Calculations on the (11-20) surface of trigonal MnO6SrTe (No. 149) (10.2 Å film) with BEEF-vdW yield an electron affinity (EA) of 5.44 eV.
Calculations on the (110) surface of SrY2Te4 (Cmcm) (8.3 Å film) with hybrid DFT (HSE06) yield an electron affinity (EA) of 3.36 eV.
With hybrid DFT (HSE06), we obtain for a slab model of the (11-20) surface of Cs2I3K (about 10 Å thick ({110} on the underlying cubic axes), with Rb for the outermost Cs) an electron affinity (EA) of 1.58 eV.
With rev-vdW-DF2, we obtain for an ultrathin sheet of Se2Sn an electron affinity (EA) of 5.43 eV.
With r²SCAN+SOC, we obtain for the (010) surface of orthorhombic CuHgIS (No. 33) (8.3 Å film) an electron affinity (EA) of 4.07 eV.
Calculations on the (110) surface of cubic KNa2P (No. 225) (5.1 Å film) with vdW-DF-cx yield an electron affinity (EA) of 2.33 eV.
With DFT (PBEsol), we obtain for the (010) surface of monoclinic HgSe6Sn5 (No. 12) (12.5 Å film) an electron affinity (EA) of 4.04 eV.
Calculations on the (010) surface of orthorhombic O4PdSr2 (No. 55) (9.8 Å film) with hybrid DFT (HSE06) yield an electron affinity (EA) of 2.51 eV.
Calculations on the (100) surface of orthorhombic AgInS2 (10.5 Å film) with HSEsol yield an electron affinity (EA) of 4.56 eV.
Calculations on a neutral Te vacancy defect (Vac_Te) in a sheet of BiSiTe3 (30-atom cell) with DFT (r2SCAN) (remark: doubtful) yield an electron affinity (EA) of 4.30 eV.
Calculations on the (001) surface of tetragonal As2Zn (No. 96) (19.3 Å film) with DFT (r2SCAN) yield an electron affinity (EA) of 3.56 eV.
Calculations on the (110) surface of SrCaO2 (P4/mmm) (7.4 Å film) with DFT (PBEsol) yield an electron affinity (EA) of 1.13 eV.